K3OBr (P4/mbm) | SCAN+rVV10 (remark: doubtful: it includes the strain energy of another functional's geometry) | E_f -1.6 eV/atom
Ti4VFe5 (P4/mmm) | PET-OMat-S (machine-learned potential) | E_f -0.4 eV/atom
CuAg4Au3Al (Cm) | LDA (remark: doubtful: it includes the strain energy of another functional's geometry) | E_f -0.1 eV/atom
ZrTaW4 (P6_3mc) | vdW-DF-cx | E_f 0.0 eV/atom
La4AuAg2Ga (R-3m) | HSE (remark: doubtful: it includes the strain energy of another functional's geometry) | E_f -0.5 eV/atom
ZrFe3B2 (P6/mmm) | MS-B86bl | E_f -0.4 eV/atom
BaHfP2 (R-3m) | r²SCAN | E_f -1.3 eV/atom
Cu2GeS2Te (Imm2) | HSE (remark: doubtful: it includes the strain energy of another functional's geometry) | E_f -0.3 eV/atom
BiSbSeTe2 (R-3m) | HSE06+D3(BJ) (remark: doubtful: it includes the strain energy of another functional's geometry) | E_f -0.2 eV/atom
FrLi2AgS2 (C2/m) | PET-MAD-S 1.6 (machine-learned potential) | E_f -0.9 eV/atom
Nb4Ga2BC (P-31m) | GGA-PBEsol | E_f -0.6 eV/atom
ordered Zr0.5Ti0.5SeTe (Pm) | rVV10 | E_f -0.9 eV/atom